{"compound": "Ba2TiS4", "space_group": "P2_1/m", "system": "Nb-for-Ti substitution (Nb_Ti)", "method": "r²SCAN+rVV10 with HSE06 band edges", "remark": "further charges may be stable", "acceptor level (1-/0) above Ev [eV]": 3.06, "acceptor level (1-/0) below Ec [eV]": 0.24}
{"compound": "SrLaAuTe3", "space_group": "Pnma", "system": "197Au Mössbauer spectrum", "method": "r²SCAN+rVV10", "QS(Au) [mm/s]": 4.43, "zz component of the Au electric-field-gradient tensor in its principal axis system [×10²¹ V/m²]": 41.6, "Au quadrupolar asymmetry parameter ηQ": 0.13}
{"compound": "LiBaGe2", "space_group": "Pnma", "system": "conduction electrons", "method": "HSE06+SOC", "Seebeck coefficient α for a doping density of 1e+19/cm³ at 900 K [uV/K]": 4, "Seebeck coefficient α for a doping density of 1e+20/cm³ at 900 K [uV/K]": 4, "Seebeck coefficient α for a doping density of 1e+21/cm³ at 900 K [uV/K]": 9}
{"compound": "ZnInGaSe3S", "space_group": "P1", "method": "r²SCAN+rVV10 and r²SCAN", "polaron-renormalised hole mass [m_e]": 0.95}